DFT results

| Formula | Space group | System | Method | Result |
|---|---|---|---|---|
| monoclinic Al2Ga2InN5 | Cm, monoclinic | ε_[001] = +2.4%, uniaxial | DFT-PBEsol | average electron effective mass 0.19 mₑ |
| tetragonal C2GeSi3 | I-4m2, tetragonal | ε_[110] = -1.6%, uniaxial | DFT-PBEsol | near-Fermi-level density of states (DOS, window half-width ≈ 0.2 eV) 0.195 states/eV per atom |
| In4PAs2Sb | Pmm2 | +2.4% biaxial strain in the (001) plane | PET-OMat-S (machine-learned potential) | strain energy 6.818 meV atom⁻¹; average of the two in-plane principal stresses (tension taken as positive) 1.478 GPa |
| indium monotelluride | - | two-dimensional structure | DFT-PBE | valence band maximum below the vacuum level 5.41 eV |